Calculated properties

Within hybrid DFT (HSE06), the B_Si substitutional defect near the interface of HfO2/SiO2-capped Si0.75Ge0.25(001) strained to Si (depth 7.3 Å in Si0.75Ge0.25 from interface 1, upper Si0.75Ge0.25(001)/SiO2 interface) (remark: one site in one model; shallow levels aren't counted) is found to have a charge state with the lowest formation energy at every Fermi level in the Si0.75Ge0.25 gap of -1 e.
Within hybrid DFT (HSE06), B on Si's site near the interface of pseudomorphic Si0.75Ge0.25 on Si(001) (at a depth of 7.6 Å in the Si0.75Ge0.25 from interface 1) (remark: one site in one model; shallow levels aren't counted) is found to have a charge state with the lowest formation energy at every Fermi level in the Si0.75Ge0.25 gap of -1 e.
a Si dangling bond (backed by three O) with As in place of the Si near the interface of SiO2 on Si0.75Ge0.25(001) strained to Si (depth in a-SiO2 = 3.6 Å, relative to interface 2) was studied in HISS (remark: one site in one model; shallow levels aren't counted), where its charge state with the lowest formation energy at every Fermi level in the Si0.75Ge0.25 gap equals 0.00 e.